r²SCAN ΔSCF on r²SCAN+rVV10 geometries gives a C atom (in C12H14Hf; bonded to 3 C and Hf; one of 2 alike) of the adsorbed product of the step O-H* + O-Hf(MeCp)2(OMe)* → (O)2Hf(MeCp)2* + MeOH (earlier: Hf(MeCp)2Me(OMe) binds at O-H and loses Me as CH4) on amorphous SiO$_{2}$ surface with OH at an areal density of 4.1 nm⁻² (areal coverage of 0.69 per square nanometer) (remark: its lab check passed, but had no case like this; one small patch, and a learned potential made the glass; the surface is metastable, as it has a lower form; the product may have lower forms) a C 1s core-level binding energy (CLBE, from the surface's pre-adsorption vacuum level, aligned to one measured peak) of 290.33 eV.
r²SCAN+rVV10 predicts that non-polar orthorhombic (Pbcn) HfO2 with N on 9.38% of the anion sites and compensating vacancies on 4.69% of the O sites (stress-free, Hf32O55N6 cell) has an average Bader charge of Hf of 2.68 e, an average Bader charge of O of -1.37 e and an average Bader charge of N of -1.73 e.
LAK on r²SCAN geometries predicts that an In atom (bonded to 5 O at 2.08 to 2.23 Å) in amorphous In-Ga-Zn-O (In:Ga:Zn = 3:1:2) (pristine, quenched model 4) (remark: such values missed their lab check, which had only other elements; a learned potential made the glass; the sign means little, as η is near 1) has a ¹¹⁵In quadrupolar coupling constant C_Q of -140 MHz.
harmonic transition-state theory on r²SCAN+rVV10//rev-vdW-DF2 predicts that *RuH(PF$_{3}$)$_{4}$ → *Ru(PF$_{3}$)$_{4}$ + *H over Ru(0001) (remark: the same calculation in rev-vdW-DF2 missed its lab check on barriers; a bond is so stretched that an adsorbate may be little more than its pieces; the barrier may be too low, as DFT didn't follow the whole path) has a log10 k$_{f}$(200 °C) in s⁻¹ of 8.1, a log10 k$_{f}$(300 °C) in s⁻¹ of 8.9 and a log10 k$_{f}$(400 °C) in s⁻¹ of 9.5.
r²SCAN-D4/SMD//B3LYP-D4 gives H$_{2}$SO$_{4}$-mediated Si–O bond hydrolysis in Si(OSiH$_{3}$)$_{2}$(OH)–OSiH$_{3}$ (SiO$_{2}$ cluster model) in water (3 additional explicit water molecules, 1 M preassociated etchant, associative pathway) (remark: this method missed its lab check) a free energy of the pre-reaction complex with respect to the isolated reactants at 25 °C of 26.9 kJ/mol, a ΔG of TS1 for Si-O bond formation at 25 °C with respect to the separate reactants of 73.3 kJ/mol, a Gibbs free energy of the first intermediate (adduct) relative to the separated reactants at 25 °C of 68.4 kJ/mol, a ΔG of the second intermediate vs. separated reactants (adduct, 25 °C) of 65.3 kJ/mol, a relative Gibbs energy of TS3 (Si-O scission and H transfer, 25 °C, separated reactants = 0) of 67.9 kJ/mol and a Gibbs free energy of the product complex relative to the separated reactants at 25 °C of 37.6 kJ/mol.
HSE06 on r²SCAN geometries gives an In atom (bonded to 6 O at 2.10 to 2.35 Å) in amorphous InGaZnO$_{4}$ (pristine, quenched model 3) (remark: such values missed their lab check, which had only other elements; a learned potential made the glass) a ¹¹⁵In quadrupolar coupling constant C_Q of 135 MHz.
optB88-vdW//rev-vdW-DF2 gives HCOO on the (111) surface of copper (remark: the same calculation in rev-vdW-DF2 missed its lab check) an E$_{form}$ (ref. H$_{2}$O(g), CH$_{4}$(g), H$_{2}$(g)) of 1.22 eV.
RPBE//r²SCAN+rVV10 predicts that the reaction O-H* + AlMe2(OiPr) → O-AlMe(OiPr)* + CH4 (first ligand exchange) on hydroxylated α-Al$_{2}$O$_{3}$ substrate, (0001) face, bridging OH site density 15.3 nm⁻² (lateral cell area of 1.37 nm²) (remark: r2SCAN+rVV10 missed its lab check on barriers) has an activation barrier from the adsorbed state of 0.84 eV, a saddle-point energy relative to the separated reactants of 0.23 eV and a barrier for the back reaction of the adsorbed products of 1.76 eV.
rev-vdW-DF2 gives Al(N(CH$_{3}$)$_{2}$)Cl* decomposition to AlCl* and N(CH$_{3}$)$_{2}$* on the Al termination of Al$_{3}$Ta(110) (remark: this method puts whole depositions too far uphill) a reaction energy E$_{rxn}$, non-interacting separate adsorbates of 0.66 eV.
rev-vdW-DF2 gives dissociation of adsorbed CH$_{3}$C(CH$_{2}$)CH$_{3}$ into CH$_{3}$C(CH)CH$_{3}$* and H* on Si-terminated TaSi$_{2}$(10$\bar{1}$2) a carbon-hydrogen distance in the activated complex (bond being broken) of 1.76 Å, a ν$_{imag}$ of the transition state (magnitude, slab frozen) of 890 cm⁻¹, a net atomic Bader charges summed over the adsorbate in the transition state of -1.55 e and a zero-point vibrational energy correction to the forward reaction barrier of -0.14 eV.
r2SCAN predicts that a monovacancy in iridium (Fm$\bar{3}$m, No. 225) (remark: not checked against measurements) has a ΔV$_{m}$ of 3.5 Å3, an attempt frequency from Vineyard theory of 67 THz and a modulus of the transition state's imaginary vibrational frequency of 2.4 THz.
r2SCAN gives interstitial C next to interstitial H in diamond cubic Si (Fd-3m) (net spin 1 μB at charge 0 and 0 μB at charge -1) (remark: one charge would lose its carrier to a band; such barriers missed their lab check, and real ones can be far lower) a classical thermal barrier for electron capture from the 1D configuration-coordinate model, starting charge state 0 of 0.06 eV, a ΔE$_{b}$ for e⁻ capture (Marcus), initial charge state 0 of 0.06 eV and a Marcus-theory energy barrier to hole capture, initial charge -1 of 0.76 eV.
r²SCAN+rVV10 predicts that the reaction Hf-O + H2O → Hf-OH + H-O of one molecule with one Hf-O bond in a-HfO$_{2}$ (at one 2.21 Å bond picked as typical, with the attacked Hf bonded to 6 O, and the leaving O to 4 Hf at angles of 92°, 97° and 121° to the bond, at the transition state) (remark: a learned potential made the glass; other bonds change too) has a Bader effective charge of the Hf being attacked of 2.61 e, a leaving O Bader charge of -1.36 e, a q$_{Bader}$(O of the molecule) of -1.30 e and a partial charge (Bader) on the transferred H of 0.62 e.
r²SCAN ΔSCF gives an O atom (neighbours Ga at 1.95 Å (which has 5 O), Zn at 2.00 Å (4 O), In at 2.10 Å (5 O), In at 2.35 Å (6 O)) in amorphous In-Ga-Zn-O (In:Ga:Zn = 3:1:1) (pristine, quenched model 2) (remark: not checked against measurements; a learned potential made the glass) an O 1s core-level binding energy shift relative to the O average in the defect-free film of 0.42 eV.
r²SCAN+rVV10 on rev-vdW-DF2 geometries gives an ordered monolayer of the alkyne C10H18 (R-C≡CH → RCC* + ½ H2, R = octyl) on bare (110)-oriented molybdenum surface (1-molecule cell, 3.58 molecules/nm²) (remark: this kind of calculation missed its lab check; such changes were mostly too negative) a ΔΦ of -0.93 eV.
r²SCAN + spin-orbit coupling predicts that BaAl$_{2}$Si$_{2}$ (Pnma, No. 62) (DFT-r2SCAN optimised structure, b$_{0}$ < a$_{0}$ < c$_{0}$) (remark: its Fermi surface is small, so slight doping could change this greatly) has a G/A (ballistic) across (111) of 0.0505 ×10¹⁵ S/m².
r²SCAN+rVV10//rev-vdW-DF2 gives molybdenum tetraiodide (Cmc2$_{1}$, No. 36) (remark: not checked against measurements; open d shells are described poorly without a U) a ΔH$_{f}$(298 K) from Mo(s) and I2(g, 1 bar), harmonic approximation of -0.549 eV atom⁻¹.
RPBE//rev-vdW-DF2 gives Sc2C3 (I-43d) (remark: not checked against measurements; has imaginary modes) a temperature-dependent free energy of formation evaluated at 200 °C in the harmonic approximation of -0.304 eV atom⁻¹, a temperature-dependent free energy of formation evaluated at 300 °C in the harmonic approximation of -0.310 eV atom⁻¹ and a temperature-dependent free energy of formation evaluated at 400 °C in the harmonic approximation of -0.317 eV atom⁻¹.
r²SCAN-D4//ωB97X-D3(BJ) gives the gas-phase dissociation MoO2MeCl → MoO2Cl + CH3 (remark: not checked against measurements) a bond strength (BDE, 0 K) of 2.90 eV.
DD-PBE0 on r²SCAN geometries gives an additional Zn atom in phosphosilicate glass (PSG) containing one P atom for every eight Si atoms (averaged over the lowest-energy site in each cell) (remark: not checked against measurements; the glass is a bond-switching model) a transition level ε(2+/+) measured from the VBM of 5.19 eV and a transition level ε(+/0) measured from the VBM of 5.29 eV.
r2SCAN gives a free-standing (100) nanofilm (thickness 1.14 nm) of rhodium (Fm$\bar{3}$m, No. 225) (6 atomic layers thick, [011] transport at 300 K, states projected onto atom-centered spheres) a relative contribution of atomic layer 1 from the top to the ballistic conductance of 17.9 %, a relative contribution of atomic layer 2 from the top to the ballistic conductance of 17.1 % and a relative contribution of atomic layer 3 from the top to the ballistic conductance of 14.9 %.
r²SCAN+rVV10 gives the reaction Si-F + H2 → Si-H + HF of one molecule with one Si-F bond in Si$_{36}$F$_{8}$O$_{68}$ model of FSG (SiOF) containing 7 atom % F (at one 1.58 Å bond picked for a low product, with the attacked Si bonded to 1 F and 3 O, and the leaving F to 1 Si, before the molecule comes) (remark: the glass is a bond-switching model) a Bader effective charge of the Si being attacked of 3.28 e and a leaving F Bader charge of -0.85 e.
PBE0-D3(BJ)//ωB97X-D3(BJ) gives the TaF$_{3}$(NH$_{2}$) + F⁺ + 2e⁻ channel in the electron ionization of gas-phase TaF$_{4}$(NH$_{2}$) (remark: not checked against measurements) a minimum energy thermochemically required for the reaction at 0 K of 23.53 eV.
HSE06 on r²SCAN geometries gives an In atom (bonded to 6 O at 2.08 to 2.37 Å) in amorphous In-Ga-Zn oxide (In:Ga:Zn = 2:1:1) (defect-free, quenched sample 5) (remark: such values missed their lab check, which had only other elements; a learned potential made the glass) a ¹¹⁵In quadrupolar coupling constant C_Q of 186 MHz.
LDA predicts that perovskite KNbO3 ((001) film at -3% biaxial strain, space group P4mm, pseudocubic axes a ≤ b) (remark: not checked against measurements) has an a-axis length of 3.845 Å, a unit-cell dimension b of 3.845 Å, a length of lattice vector c of 4.113 Å, a V$_{f}$.u. of 60.81 Å3 and an avg. ∠M–X–M (X = anion linking MX₆ octahedra) of 170.6 °.
HSE06 ΔSCF on r²SCAN geometries gives a Zn atom (neighbours O at 1.91, 1.96, 1.97 and 2.11 Å; nearest metal Ga at 3.07 Å; 3.98 Å from the defect) at an O vacancy (charge +2; the missing O was bonded to 2 In, 1 Ga and 1 Zn; nearest metals Ga at 2.1 Å, In at 2.3 Å, Zn at 2.5 Å, In at 2.7 Å and Ga at 3.6 Å) in amorphous In-Ga-Zn oxide (In:Ga:Zn = 1:3:2) (remark: not checked against measurements; a learned potential made the glass; includes a lasting rearrangement of the glass; without the cell's charged background, about 0.2 eV higher per unit of positive charge) a Zn 2p core-level binding energy shift relative to the Zn average in the defect-free film of -0.01 eV.
PBE0-D3(BJ)//ωB97X-D3(BJ) predicts that the gas-phase dissociative electron attachment e⁻ + P(tBu)Cl2 → P(tBu)Cl⁻ + Cl (remark: not checked against measurements) has a minimum energy thermochemically required for the reaction at 0 K of 2.31 eV.
HISS predicts that a Si dangling bond (backed by three Si) near the interface of Si2N2O on Si(001) (1.0 Å into the Si from interface 2, total charge 0, reaction: Si-H → H in one of that atom's back bonds) (remark: one path at one site in one model; the same calculation in HSE06 missed its lab check) has a forward activation energy of 1.84 eV, an E$_{a}$,rev of 0.33 eV and an energy of the final state relative to the initial state of 1.51 eV.
r²SCAN+rVV10 predicts that a free-standing (110) film of 12 cation layers cut from tetragonal (P42/nmc) ZrO2 (indexed on a 3.6 × 3.6 × 5.2 Å cell, bare) (remark: not checked against measurements; it may have no barrier to the lower form; only metastable) has a mean QTAIM charge of the cations in cation plane 1 from the surface (top and bottom averaged) of 2.60 e, a mean QTAIM charge of the cations in cation plane 2 from the surface (top and bottom averaged) of 2.67 e, a mean QTAIM charge of the cations in cation plane 3 from the surface (top and bottom averaged) of 2.69 e, a mean QTAIM charge of the cations in cation plane 4 from the surface (top and bottom averaged) of 2.69 e, a mean QTAIM charge of the cations in cation plane 5 from the surface (top and bottom averaged) of 2.68 e and a mean QTAIM charge of the cations in cation plane 6 from the surface (top and bottom averaged) of 2.68 e.
binary-encounter-Bethe (BEB) theory on Hartree-Fock orbitals with an ωB97M-V threshold predicts that gaseous Hf(SMe)4 (name: tetrakis(methanethiolato)hafnium) (remark: not checked against measurements; Hartree-Fock's electronic state may differ from DFT's) has a total electron impact ionisation cross-section at 70 eV of 30.1 Å², a total electron impact ionisation cross-section at 100 eV of 28.6 Å², a total electron impact ionisation cross-section at 200 eV of 21.8 Å², a total electron impact ionisation cross-section at 500 eV of 12.4 Å² and a total electron impact ionisation cross-section at 1000 eV of 7.46 Å².
RPBE-D3//r²SCAN+rVV10 gives NH3 adsorbed on bare 4H-SiC(11-20) (coverage 0.93 per nm², intact) (remark: the same calculation in r2SCAN+rVV10 missed its lab check) a binding energy to the surface (negative if bound) of -2.13 eV.
PBEsol predicts that a free-standing (110) nanofilm (thickness 1.2 nm) of cobalt aluminide (Pm$\bar{3}$m, No. 221) (6-atomic-layer slab, ordered O adsorption on the top side at a coverage of 8.9 × 10¹⁴ atoms/cm², conduction along [1$\bar{1}$0] at 300 K) (remark: not checked against measurements) has a ballistic conductance normalised to width of 4.54 G₀/nm, an area-specific ballistic conductance G$_{bal}$/A of 0.294 ×10¹⁵ S/m², a specific ballistic conductance (G/A) divided by its bulk value of 0.673, a CRTA conductivity divided by the bulk value at identical τ of 0.352 and a ballistic conductance relative to the clean film along the same crystal direction of 0.694.